Computed values

RuCoIrNiSi8 in Pmm2 / PBEsol / density of states within about 0.4 eV of the Fermi level: 0.357 states/eV per atom